Simulation summary

triclinic ordered Mg₀.₂₅Cd₀.₅Hg₀.₂₅S [P1, no. 1], P1-type order, 56% pairs of dissimilar atoms
functional: MACE-MPA-0 (machine-learned potential)
heat of formation: -0.71 eV/atom

orthorhombic In₃As₂Sb [Imm2, no. 44], uniaxially strained by -3% along [100], zero transverse strain
functional: DFT-PBE
E(ε) − E(0): 7.479 meV per atom
longitudinal stress in uniaxial tension (+) or compression (−): -2.563 GPa

ZrSn3S8 [R-3m], -3% uniaxial strain along [0001]
functional: DFT-PBE
lattice constant a: 7.510 angstrom
cell length c: 17.68 angstrom
ρ: 4.059 g/cm3
mean nearest-neighbor separation: 2.591 angstrom
shortest S–neighbor distance in the first coordination shell: 2.583 angstrom
distance from S to its farthest first-shell neighbor: 2.605 angstrom

Hg6S2Se3Te [P3m1], +2% biaxial strain in the (0001) plane
functional: DFT (r2SCAN)
E(ε) − E(0): 5.828 meV per atom
⟨σ∥⟩ (tension positive): 1.569 GPa